1. ScPtGa (P-6m2), neutral B interstitial, 36-atom cell: DFT (r2SCAN) (remark: doubtful: the cells may differ in a second way, such as a distortion that only some of them made, so their differences needn't come from the stated change) maximum atomic displacement in the host lattice 0.332 Å
2. MgAg3Ga3 (R-3, rhombohedral), neutral native Mg interstitial, 28-atom supercell: DFT (r2SCAN) maximum atomic displacement in the host lattice 2.360 Å
3. RbCa2Cl5 (Immm), neutral O interstitial, 32-atom cell: hybrid DFT (HSE06) maximum atomic displacement in the host lattice 0.512 Å
4. MgTe (Imm2, orthorhombic), neutral He in an interstitial position, +0.5% biaxial strain in the (110) plane, 32-atom supercell: DFT-PBEsol maximum atomic displacement in the host lattice 0.034 Å
5. Ba2S (P4/nmm, tetragonal), neutral N in an interstitial position, 24-atom supercell: DFT (r2SCAN) maximum atomic displacement in the host lattice 0.491 Å
6. MgPt6Bi (P4/mmm, tetragonal), neutral native Mg interstitial, 32-atom supercell: DFT (r2SCAN) maximum atomic displacement in the host lattice 0.628 Å
7. Hf2CoAl3 (P63/mmc, hexagonal), neutral B in an interstitial position, 36-atom supercell: DFT-PBEsol maximum atomic displacement in the host lattice 0.638 Å
8. Pb2SnS2Se (P1, triclinic), neutral native Sn interstitial, 36-atom supercell: hybrid DFT (HSE06) maximum atomic displacement in the host lattice 0.871 Å